Simulation summary

Crystal, Symmetry, Theory, Free-carrier plasma energy [eV]
Nb5TaC6, "C2/m, monoclinic", "r2SCAN, from the optical spectrum", 6.96